DFT results

According to HSE06, a sheet of Mo3WS8 has an ionization potential of 6.3 eV.
At the HSE06+D3(BJ)-ATM level, tetragonal ordered Sn₀.₅Si₀.₅O₂(100) surface [P4̄2₁m] (thickness t = 6.8 Å) shows an ionization potential of 9.0 eV.